Computed values

Within DD-r2SCAN, Li substituting for Hf (Li_Hf) in m-hafnia (spin magnetic moments of 3 and 2 μB in charge states +2 and +1, respectively) (remark: the same atoms are lower as another defect; the spin is unsure; such values missed their lab check) is found to have an effective vibrational quantum ħΩ at charge +2 along the generalized coordinate Q between charge states +2 and +1 of 26 meV, a ΔE_rel at q = +1, initial geometry q = +2 of 1.36 eV, a S (q = +1, from the q = +2 geometry) of 41, an effective vibrational quantum ħΩ at charge +1 along the generalized coordinate Q between charge states +2 and +1 of 29 meV and an emission linewidth at 0 K for electron capture by the +2 charge state of 0.55 eV.